r²SCAN+rVV10 gives Sc₂Cu₄As₅ (space group I4/mmm) a formation enthalpy of -0.57 eV atom⁻¹.

r²SCAN+U predicts that LiGa₂CrF₆ (space group Fm3̄m) has a formation enthalpy of -2.48 eV atom⁻¹.

r²SCAN gives defect chalcopyrite HgGa₂Te₄ (space group I4̄) a formation enthalpy of -0.37 eV atom⁻¹.

r²SCAN+rVV10 gives LaRuCN (space group Pmmm) a formation enthalpy of -0.35 eV atom⁻¹.

r²SCAN+rVV10 gives BaMg₅In₂Te (space group I4/mmm) a formation enthalpy of -0.46 eV atom⁻¹.

r²SCAN+rVV10 predicts that Cu₂ZrSI₄ (space group I4/m) has a formation enthalpy of -0.63 eV atom⁻¹.

r²SCAN gives Sr₂RhIr₄B₄ (space group Fmmm) a formation enthalpy of -0.65 eV atom⁻¹.

r²SCAN gives PbInBr₃ (space group R3c) a formation enthalpy of -0.92 eV atom⁻¹.